Relaxed structures from a DFT study of Pd on Ge's site at the 90° Shockley partial in Ge (Fd-3m)

They can include metastable forms and reference structures, such as a clean host or a free molecule. Learned potentials proposed many of the starting structures, and made any amorphous part.

The defect in the dipole's cell (Ge575Pd, charge -2), relaxed in r2SCAN:
576
Lattice="19.6782 -19.7375 0.0104 21.9969 19.7375 -0.0297 0 0 16.0607" pbc="T T T"
Ge 20.493 -16.857 0.015
Ge 22.775 -16.016 0.013
Ge 15.708 -13.599 0.007
Ge 22.69 -13.556 0.009
Ge 18.028 -12.754 0.011
Ge 24.97 -12.686 0.006
Ge 11.002 -10.311 0.017
Ge 18.013 -10.283 0.008
Ge 24.953 -10.241 0.002
Ge 20.337 -9.454 0.006
Ge 20.381 -6.99 0.005
Ge 15.732 -6.164 0.001
Ge 22.708 -6.159 0
Ge 29.597 -6.155 0.014
Ge 8.612 -6.144 0.009
Ge 36.348 -3.84 0.004
Ge 15.84 -3.693 0.001
Ge 22.829 -3.696 -0.001
Ge 29.68 -3.702 0.019
Ge 3.827 -2.872 0.021
Ge 18.214 -2.882 0
Ge 18.531 -0.429 0.007
Ge 1.125 0.414 0.033
Ge 7.668 2.921 -0.005
Ge 21.153 2.867 -0.001
Ge 14.354 3.019 0.015
Ge 30.573 3.64 0.023
Ge 23.498 3.7 -0.002
Ge 37.764 3.664 -0.011
Ge 16.657 3.763 0.001
Ge 30.614 6.122 0.033
Ge 16.718 6.2 0.004
Ge 23.608 6.162 -0.002
Ge 32.977 6.919 -0.013
Ge 19.025 7 -0.003
Ge 25.948 6.977 0
Ge 19.048 9.447 0.001
Ge 25.979 9.447 -0.002
Ge 14.455 10.264 0.019
Ge 21.35 10.28 -0.007
Ge 28.311 10.269 0.009
Ge 14.429 12.697 0.048
Ge 21.315 12.737 -0.008
Ge 28.286 12.746 -0.005
Ge 16.732 13.477 -0.003
Ge 23.619 13.566 -0.011
Ge 23.522 16.026 -0.012
Ge 18.903 16.828 -0.012
Ge 3.491 -0.409 0.083
Ge 7.949 0.452 0.072
Ge 31.968 -2.842 0.152
Ge 13.923 0.641 0.274
Ge 32.622 -0.463 0.65
Ge 11.603 0.65 1.305
Ge 34.833 -0.649 1.807
Ge 11.038 3.003 1.84
Ge 12.198 -6.086 1.942
Ge 12.236 -3.579 1.874
Ge 24.362 0.406 1.93
Ge 8.712 7.077 1.935
Ge 17.022 -16.866 2.011
Ge 19.318 -16.022 2.021
Ge 19.221 -13.563 2.015
Ge 26.121 -13.521 1.998
Ge 14.486 -12.813 2.014
Ge 21.526 -12.733 2.013
Ge 14.495 -10.312 2.008
Ge 21.501 -10.274 2.01
Ge 28.379 -10.238 1.98
Ge 16.834 -9.471 2.018
Ge 30.692 -9.48 1.999
Ge 9.834 -9.439 2.025
Ge 23.805 -9.434 2.01
Ge 30.694 -7.06 2.004
Ge 16.877 -6.989 2.02
Ge 23.844 -6.982 2.008
Ge 9.844 -6.929 2.012
Ge 19.224 -6.172 2.015
Ge 26.154 -6.157 1.999
Ge 5.032 -3.681 2.034
Ge 19.339 -3.704 2.017
Ge 26.262 -3.703 1.999
Ge 35.248 -3.038 2.025
Ge 21.691 -2.875 2.004
Ge 28.576 -2.894 2.027
Ge 7.356 -2.823 2.043
Ge 14.682 -2.819 1.986
Ge 21.986 -0.42 1.986
Ge 28.861 -0.432 1.955
Ge 17.495 0.42 2.035
Ge 39.359 0.409 1.981
Ge 4.257 2.89 2.014
Ge 17.716 2.878 2.013
Ge 24.65 2.863 1.999
Ge 34.138 3.494 1.985
Ge 27.036 3.65 1.995
Ge 20.039 3.7 2.008
Ge 6.503 3.773 1.98
Ge 13.267 3.9 1.996
Ge 34.143 6.024 1.987
Ge 27.121 6.133 2
Ge 20.144 6.157 2.005
Ge 13.294 6.305 2.008
Ge 15.605 7.036 2.011
Ge 22.463 6.993 2.003
Ge 29.475 6.953 2.049
Ge 29.494 9.448 2.025
Ge 15.609 9.464 2.021
Ge 22.498 9.455 2.004
Ge 17.908 10.265 2.013
Ge 24.818 10.284 2.002
Ge 17.873 12.702 2.016
Ge 24.794 12.751 2.001
Ge 20.154 13.552 2.002
Ge 27.113 13.589 2.003
Ge 20.056 16.003 1.995
Ge 22.332 16.848 1.995
Ge 22.011 19.31 2.002
Ge 32.978 -6.252 2.093
Ge 32.962 -3.823 2.138
Ge 15.179 -0.387 2.083
Ge 4.667 0.439 2.089
Ge 31.67 2.754 2.081
Ge 7.082 -0.352 2.197
Ge 31.168 0.325 2.427
Ge 11.742 -0.356 3.609
Ge 11.133 -2.765 3.909
Ge 35.814 0.347 3.855
Ge 27.69 0.38 3.928
Ge 9.881 3.859 3.861
Ge 9.869 6.283 3.919
Ge 20.499 -16.851 4.03
Ge 22.779 -16.009 4.031
Ge 15.717 -13.592 4.018
Ge 22.683 -13.557 4.022
Ge 18.037 -12.755 4.022
Ge 24.971 -12.724 4.015
Ge 11.002 -10.312 4.026
Ge 18.018 -10.287 4.02
Ge 24.939 -10.279 4.013
Ge 20.341 -9.461 4.018
Ge 27.232 -9.456 3.996
Ge 13.331 -9.436 4.007
Ge 20.382 -6.998 4.017
Ge 27.243 -7.028 4.006
Ge 13.352 -6.929 3.985
Ge 29.553 -6.289 4.008
Ge 22.703 -6.164 4.014
Ge 8.683 -6.053 4.031
Ge 15.715 -6.135 4.025
Ge 29.586 -3.882 4.02
Ge 15.795 -3.652 4.032
Ge 22.817 -3.706 4.009
Ge 8.671 -3.531 4.024
Ge 3.8 -2.88 4.032
Ge 18.191 -2.867 4.026
Ge 25.14 -2.878 4.002
Ge 3.471 -0.417 4.037
Ge 25.371 -0.421 3.981
Ge 38.207 -0.438 3.958
Ge 1.142 0.425 4.013
Ge 20.878 0.411 4.027
Ge 28.165 2.817 4.033
Ge 35.474 2.814 3.972
Ge 14.289 2.908 3.98
Ge 21.16 2.866 4.013
Ge 7.616 3.02 4.014
Ge 16.602 3.708 4.015
Ge 23.504 3.699 4.003
Ge 37.796 3.675 3.987
Ge 16.695 6.162 4.016
Ge 23.616 6.167 4.006
Ge 32.992 6.914 4.006
Ge 19.008 6.973 4.013
Ge 25.959 6.987 4.001
Ge 12.157 7.078 4.013
Ge 19.039 9.422 4.014
Ge 12.153 9.497 4.018
Ge 25.997 9.467 4.005
Ge 14.467 10.251 4.037
Ge 21.339 10.268 4.011
Ge 28.332 10.317 4.017
Ge 21.307 12.725 4.009
Ge 28.332 12.808 4.009
Ge 16.729 13.508 4.032
Ge 23.608 13.557 4.006
Ge 23.505 16.015 4.001
Ge 18.909 16.843 4.005
Ge 36.349 -3.793 4.051
Ge 18.506 -0.413 4.082
Ge 14.037 0.445 4.063
Ge 30.609 3.578 4.129
Ge 30.633 6.084 4.078
Ge 14.45 12.674 4.065
Ge 31.816 -2.982 4.173
Ge 8.049 0.632 4.3
Ge 31.229 -0.634 4.734
Ge 10.359 0.643 5.341
Ge 28.917 -0.632 5.767
Ge 10.917 2.986 5.869
Ge 17.005 -16.868 6.036
Ge 19.308 -16.031 6.039
Ge 19.214 -13.57 6.035
Ge 26.117 -13.506 6.038
Ge 14.544 -12.751 6.028
Ge 21.52 -12.743 6.033
Ge 14.522 -10.271 6.014
Ge 21.49 -10.285 6.03
Ge 28.385 -10.252 5.999
Ge 16.856 -9.452 6.026
Ge 23.794 -9.455 6.021
Ge 30.685 -9.453 6.034
Ge 9.835 -9.447 6.037
Ge 16.893 -6.982 6.022
Ge 23.822 -7.007 6.023
Ge 30.684 -7.032 6.041
Ge 9.844 -6.94 6.034
Ge 19.236 -6.169 6.024
Ge 26.127 -6.199 6.015
Ge 12.193 -6.094 6.01
Ge 26.193 -3.763 6.018
Ge 5.013 -3.698 6.03
Ge 19.351 -3.707 6.022
Ge 12.225 -3.59 5.985
Ge 28.494 -3.013 6.003
Ge 21.7 -2.876 6.019
Ge 35.181 -2.928 6.027
Ge 7.318 -2.818 6.021
Ge 34.915 -0.454 5.959
Ge 21.989 -0.422 6.028
Ge 24.319 0.424 6.004
Ge 39.366 0.408 5.961
Ge 4.261 2.903 6.029
Ge 17.7 2.87 6.027
Ge 24.631 2.878 6.017
Ge 13.228 3.745 5.997
Ge 20.031 3.688 6.018
Ge 27.003 3.69 6.013
Ge 34.309 3.653 6.024
Ge 6.512 3.796 6.043
Ge 20.141 6.148 6.018
Ge 34.221 6.132 6.013
Ge 13.263 6.191 6.005
Ge 27.104 6.161 6.017
Ge 15.572 6.987 6.025
Ge 22.462 6.982 6.014
Ge 29.457 6.976 6.045
Ge 8.727 7.053 5.955
Ge 15.594 9.426 6.039
Ge 22.496 9.445 6.016
Ge 29.489 9.462 6.026
Ge 17.9 10.236 6.021
Ge 24.816 10.271 6.013
Ge 17.877 12.676 6.02
Ge 24.788 12.738 6.01
Ge 20.152 13.552 6.016
Ge 27.103 13.577 6.012
Ge 20.066 16.011 6.013
Ge 22.344 16.853 6.012
Ge 22.047 19.321 5.995
Ge 32.985 -6.261 6.081
Ge 32.957 -3.84 6.132
Ge 14.638 -2.818 6.067
Ge 6.802 -0.38 6.129
Ge 4.497 0.435 6.07
Ge 17.327 0.425 6.095
Ge 31.981 2.799 6.128
Ge 14.899 -0.349 6.203
Ge 32.633 0.384 6.422
Ge 10.228 -0.388 7.62
Ge 27.919 0.354 7.847
Ge 10.854 -2.802 7.916
Ge 9.884 3.846 7.911
Ge 22.775 -16.016 8.047
Ge 15.722 -13.576 8.047
Ge 22.687 -13.558 8.041
Ge 18.041 -12.744 8.046
Ge 24.967 -12.689 8.038
Ge 11.004 -10.305 8.048
Ge 18.017 -10.275 8.041
Ge 24.947 -10.246 8.033
Ge 13.341 -9.462 8.026
Ge 20.34 -9.452 8.038
Ge 27.249 -9.425 8.007
Ge 13.378 -6.971 8.002
Ge 20.378 -6.989 8.038
Ge 27.277 -6.985 8.023
Ge 15.734 -6.163 8.033
Ge 22.704 -6.162 8.033
Ge 29.585 -6.181 8.046
Ge 8.612 -6.142 8.04
Ge 36.332 -3.803 8.009
Ge 8.53 -3.666 8.029
Ge 15.841 -3.693 8.033
Ge 22.816 -3.7 8.034
Ge 18.215 -2.882 8.032
Ge 25.147 -2.871 8.024
Ge 18.531 -0.429 8.041
Ge 25.509 -0.423 7.954
Ge 38.34 -0.438 7.996
Ge 20.869 0.411 8.023
Ge 36.032 0.367 7.951
Ge 28.197 2.822 7.981
Ge 35.506 2.808 8.044
Ge 7.667 2.922 8.025
Ge 21.148 2.865 8.029
Ge 14.353 3.019 8.046
Ge 23.491 3.7 8.024
Ge 37.811 3.693 8.033
Ge 16.656 3.762 8.033
Ge 30.635 6.1 8.033
Ge 16.717 6.199 8.035
Ge 23.604 6.163 8.026
Ge 9.861 6.268 7.965
Ge 32.992 6.925 8.023
Ge 12.16 7.043 8.007
Ge 19.026 6.994 8.027
Ge 25.944 6.98 8.025
Ge 19.05 9.438 8.029
Ge 25.978 9.45 8.024
Ge 12.158 9.464 8.015
Ge 14.461 10.252 8.047
Ge 21.35 10.279 8.023
Ge 28.308 10.277 8.033
Ge 21.317 12.737 8.023
Ge 28.285 12.751 8.023
Ge 16.728 13.499 8.013
Ge 23.62 13.567 8.02
Ge 23.526 16.027 8.02
Ge 18.901 16.831 8.016
Ge 20.492 -16.855 8.051
Ge 29.623 -3.735 8.051
Ge 3.829 -2.869 8.054
Ge 3.495 -0.406 8.119
Ge 1.13 0.417 8.073
Ge 7.949 0.453 8.102
Ge 30.612 3.6 8.056
Ge 14.44 12.681 8.077
Ge 31.939 -2.986 8.18
Ge 13.925 0.64 8.305
Ge 32.503 -0.639 8.685
Ge 11.604 0.649 9.335
Ge 34.791 -0.642 9.787
Ge 12.237 -3.58 9.905
Ge 11.038 3.002 9.871
Ge 26.121 -13.521 10.03
Ge 21.525 -12.734 10.047
Ge 14.495 -10.311 10.044
Ge 21.5 -10.275 10.043
Ge 28.378 -10.24 10.012
Ge 30.69 -9.483 10.032
Ge 23.804 -9.435 10.043
Ge 30.689 -7.064 10.041
Ge 23.842 -6.983 10.041
Ge 9.844 -6.93 10.043
Ge 19.223 -6.173 10.049
Ge 26.153 -6.158 10.032
Ge 12.198 -6.086 9.974
Ge 26.257 -3.704 10.034
Ge 35.231 -3.035 10.035
Ge 21.69 -2.876 10.042
Ge 14.683 -2.819 10.018
Ge 21.984 -0.421 10.028
Ge 28.799 -0.434 9.969
Ge 24.359 0.407 9.981
Ge 39.352 0.406 10.036
Ge 4.258 2.89 10.047
Ge 17.716 2.878 10.044
Ge 24.648 2.864 10.018
Ge 34.147 3.5 10.047
Ge 20.039 3.699 10.04
Ge 27.031 3.655 10.01
Ge 6.503 3.773 10.011
Ge 13.267 3.899 10.027
Ge 34.144 6.029 10.032
Ge 27.118 6.137 10.019
Ge 20.145 6.155 10.036
Ge 13.294 6.305 10.04
Ge 15.605 7.035 10.044
Ge 22.463 6.992 10.033
Ge 8.712 7.075 9.967
Ge 29.495 9.444 10.034
Ge 22.498 9.454 10.033
Ge 17.908 10.263 10.032
Ge 24.819 10.283 10.031
Ge 17.873 12.7 10.028
Ge 24.794 12.75 10.031
Ge 20.153 13.552 10.03
Ge 27.114 13.588 10.033
Ge 20.055 16.004 10.025
Ge 22.332 16.847 10.024
Ge 22.008 19.309 10.039
Ge 17.022 -16.868 10.067
Ge 19.318 -16.023 10.061
Ge 19.22 -13.564 10.053
Ge 14.488 -12.811 10.054
Ge 16.834 -9.471 10.052
Ge 9.835 -9.441 10.057
Ge 16.877 -6.99 10.053
Ge 32.983 -6.288 10.121
Ge 5.033 -3.682 10.066
Ge 19.338 -3.704 10.053
Ge 28.57 -2.897 10.07
Ge 7.357 -2.824 10.075
Ge 15.181 -0.387 10.115
Ge 4.671 0.439 10.123
Ge 17.496 0.42 10.069
Ge 31.667 2.785 10.139
Ge 29.475 6.948 10.052
Ge 15.609 9.463 10.056
Ge 32.969 -3.872 10.186
Ge 7.085 -0.352 10.228
Ge 31.087 0.37 10.357
Ge 11.741 -0.357 11.639
Ge 11.133 -2.766 11.94
Ge 35.694 0.277 11.949
Ge 9.882 3.858 11.892
Ge 24.974 -12.719 12.047
Ge 24.946 -10.272 12.045
Ge 13.326 -9.441 12.042
Ge 27.239 -9.444 12.027
Ge 20.382 -7.001 12.05
Ge 27.258 -7.011 12.038
Ge 13.351 -6.933 12.017
Ge 29.567 -6.259 12.043
Ge 22.705 -6.163 12.048
Ge 22.824 -3.704 12.045
Ge 25.151 -2.874 12.041
Ge 25.405 -0.418 12.023
Ge 38.143 -0.448 11.984
Ge 1.144 0.423 12.046
Ge 27.735 0.388 11.995
Ge 28.149 2.839 12.046
Ge 14.29 2.908 12.011
Ge 21.164 2.868 12.043
Ge 7.617 3.019 12.046
Ge 37.753 3.643 12.031
Ge 16.603 3.709 12.047
Ge 23.511 3.698 12.032
Ge 16.695 6.163 12.049
Ge 23.619 6.166 12.035
Ge 9.869 6.282 11.951
Ge 32.98 6.906 12.049
Ge 19.008 6.976 12.042
Ge 25.963 6.984 12.03
Ge 12.156 7.076 12.044
Ge 19.037 9.426 12.04
Ge 25.998 9.464 12.033
Ge 21.339 10.267 12.041
Ge 28.335 10.305 12.04
Ge 21.305 12.724 12.039
Ge 28.334 12.799 12.034
Ge 16.73 13.489 12.041
Ge 23.607 13.555 12.036
Ge 23.503 16.012 12.031
Ge 18.905 16.842 12.031
Ge 20.502 -16.852 12.065
Ge 22.781 -16.007 12.064
Ge 15.698 -13.617 12.059
Ge 22.686 -13.555 12.055
Ge 18.022 -12.769 12.058
Ge 10.999 -10.319 12.06
Ge 18.012 -10.298 12.054
Ge 20.336 -9.465 12.051
Ge 8.683 -6.056 12.062
Ge 15.713 -6.137 12.058
Ge 29.631 -3.842 12.059
Ge 36.356 -3.82 12.054
Ge 15.794 -3.653 12.065
Ge 8.671 -3.534 12.055
Ge 3.798 -2.883 12.062
Ge 18.19 -2.867 12.06
Ge 3.472 -0.419 12.068
Ge 18.507 -0.413 12.117
Ge 14.036 0.445 12.093
Ge 20.881 0.412 12.067
Ge 35.423 2.76 12.051
Ge 30.613 6.106 12.085
Ge 12.151 9.495 12.05
Ge 14.464 10.251 12.072
Ge 14.446 12.673 12.11
Ge 31.865 -2.924 12.182
Ge 30.557 3.623 12.176
Ge 8.05 0.631 12.331
Ge 31.5 -0.493 12.637
Ge 10.359 0.642 13.373
Ge 29.108 -0.581 13.774
Ge 10.918 2.985 13.9
Ge 14.507 -10.298 14.046
Ge 28.385 -10.251 14.029
Ge 26.146 -6.175 14.046
Ge 12.191 -6.095 14.04
Ge 26.242 -3.733 14.048
Ge 12.223 -3.591 14.015
Ge 28.55 -2.951 14.039
Ge 34.757 -0.635 14.025
Ge 24.345 0.42 14.044
Ge 39.34 0.391 13.981
Ge 24.634 2.877 14.049
Ge 13.229 3.745 14.027
Ge 20.036 3.693 14.049
Ge 27.001 3.688 14.049
Ge 34.176 6.049 14.05
Ge 13.263 6.191 14.036
Ge 20.142 6.154 14.049
Ge 27.105 6.159 14.05
Ge 22.466 6.982 14.045
Ge 8.727 7.054 13.985
Ge 22.498 9.445 14.046
Ge 17.898 10.238 14.05
Ge 24.819 10.268 14.044
Ge 17.872 12.677 14.047
Ge 24.787 12.735 14.04
Ge 20.149 13.55 14.045
Ge 27.105 13.567 14.041
Ge 20.058 16.006 14.042
Ge 22.337 16.85 14.04
Ge 22.031 19.317 14.016
Ge 16.993 -16.883 14.068
Ge 19.297 -16.038 14.068
Ge 19.211 -13.576 14.066
Ge 26.118 -13.506 14.069
Ge 14.5 -12.789 14.061
Ge 21.518 -12.742 14.063
Ge 21.494 -10.283 14.06
Ge 16.842 -9.466 14.056
Ge 30.682 -9.451 14.064
Ge 9.833 -9.45 14.068
Ge 23.8 -9.447 14.052
Ge 16.888 -6.992 14.053
Ge 23.838 -6.995 14.054
Ge 30.683 -7.03 14.073
Ge 9.842 -6.943 14.065
Ge 19.232 -6.174 14.054
Ge 32.97 -6.235 14.117
Ge 5.014 -3.705 14.059
Ge 19.352 -3.71 14.053
Ge 35.232 -3.021 14.059
Ge 21.702 -2.875 14.051
Ge 7.317 -2.821 14.05
Ge 14.636 -2.817 14.098
Ge 22.006 -0.423 14.063
Ge 4.498 0.434 14.1
Ge 17.324 0.426 14.126
Ge 4.263 2.902 14.059
Ge 17.703 2.871 14.057
Ge 34.139 3.532 14.061
Ge 6.513 3.796 14.073
Ge 15.571 6.99 14.058
Ge 29.456 6.977 14.08
Ge 15.591 9.43 14.074
Ge 29.487 9.46 14.057
Ge 32.959 -3.81 14.175
Ge 6.802 -0.382 14.159
Ge 14.897 -0.348 14.233
Ge 31.744 2.652 14.152
Pd 32.666 0.457 14.458
Ge 10.228 -0.389 15.651
Ge 10.853 -2.802 15.946
Ge 35.981 0.307 15.939
Ge 28.011 0.357 15.863
Ge 9.884 3.846 15.941
Ge 27.254 -9.415 16.037
Ge 13.378 -6.974 16.031
Ge 25.165 -2.863 16.048
Ge 25.57 -0.42 15.984
Ge 38.313 -0.446 16.016
Ge 20.868 0.413 16.047
Ge 35.456 2.749 16.034
Ge 28.192 2.834 16.029
Ge 9.861 6.269 15.994
Ge 12.16 7.043 16.037
Ge 12.157 9.465 16.044
Ge 13.337 -9.464 16.054
Ge 27.291 -6.971 16.053
Ge 8.529 -3.667 16.059
